DFT results

PBEsol ΔSCF on r2SCAN+rVV10 geometries predicts that a surface W atom (bonded to 10 W, and to 2 C of the adsorbate; 0.1 Å below the adsorbate-free surface's top heavy atom) beside intact adsorbed hexafluorobutadiene on adsorbate-free W(110) (coverage = 0.88/nm2) (remark: its lab check passed, but had no case like this; at best metastable, as a reacted form is lower) has a core-level W 4f7/2 binding energy (from the Fermi level, calibrated to one measured line) of 30.81 eV and a core-level W 4f7/2 binding-energy shift (relative to the substrate's own line) of -0.58 eV.